Simulation summary

r2SCAN gives ScIr2Al (space group P4/mmm) a quadrupole coupling size (Ir) of 184 MHz and a highest NQR line (Ir) of 92.3 MHz.
r2SCAN+rVV10 predicts that Cl6 Cs1 Hg1 Nb1 (space group P312) has a quadrupole coupling size (Hg) of 31.6 MHz and a highest NQR line (Hg) of 15.8 MHz.
r2SCAN gives Sc3IrPd2 (space group P4/mmm) a quadrupole coupling size (Pd) of 5.73 MHz and a highest NQR line (Pd) of 1.72 MHz.
r2SCAN gives TaIrAl2 (space group P4/mmm) a quadrupole coupling size (Ir) of 269 MHz and a highest NQR line (Ir) of 134 MHz.
r2SCAN predicts that CoIr2Ga3 (space group P4/mmm) has a quadrupole coupling size (Ir) of 53.0 MHz and a highest NQR line (Ir) of 26.5 MHz.
r2SCAN predicts that Ir1 Ni2 Sn1 (space group P4/mmm) has a quadrupole coupling size (Ir) of 343 MHz and a highest NQR line (Ir) of 172 MHz.
r2SCAN gives Hg2 La1 (space group P6/mmm) a quadrupole coupling size (Hg) of 289 MHz and a highest NQR line (Hg) of 145 MHz.
r2SCAN gives Al6 Au1 La2 Si4 (space group R3̄m) a quadrupole coupling size (Au) of 87.6 MHz and a highest NQR line (Au) of 43.8 MHz.
r2SCAN predicts that ZrAu2 (space group P6/mmm) has a quadrupole coupling size (Au) of 328 MHz and a highest NQR line (Au) of 164 MHz.
r2SCAN+rVV10 gives ordered Cs₁.₅Na₀.₅HgCl₄ (space group P3̄m1) a quadrupole coupling size (Hg) of 189 MHz and a highest NQR line (Hg) of 94.6 MHz.
r2SCAN predicts that F6 H1 Hg1 K1 (space group P1̄) has a quadrupole coupling size (Hg) of 129 MHz, a highest NQR line (Hg) of 65.5 MHz, a field gradient Vzz (H) of 0.61 ×10²¹ V/m², a quadrupole coupling size (H) of 0.042 MHz and a highest NQR line (H) of 0.034 MHz.
r2SCAN gives Zr2Au (space group I4/mmm) a quadrupole coupling size (Au) of 292 MHz and a highest NQR line (Au) of 146 MHz.